Computed values

[r2SCAN+rVV10] AuTlBr4 in C2/m, monoclinic: lattice parameter along the a axis = 7.726 angstrom, unit-cell edge length b = 12.86 angstrom, lattice constant c = 4.157 angstrom, calculated density = 6.158 g/cc, mean distance to the closest neighbouring atom = 2.606 angstrom, mean nearest-neighbour (NN) separation for bromine = 2.451 angstrom
[PBEsol] SrCa2Cu in P4mm, on the lattice of SrCa2Au: average DOS within approximately ±0.2 eV of the Fermi level = 0.951 states/eV per atom, average band velocity magnitude at EF = 3.243 10⁵ m/s, ħω_p (directional average) = 3.432 eV, bare in-plane plasma frequency ωp,ab = 3.301 eV, c-axis Drude plasma frequency = 3.679 eV, ρ × λ (directional average) = 19.45 10⁻¹⁶ Ω m²
[PBEsol] Ta4V4Al3Sn in P2/m, monoclinic: bulk elastic modulus = 182 GPa
[r2SCAN] LiHfIrSn in F-43m, cubic: electron effective mass m* = 5.02 m₀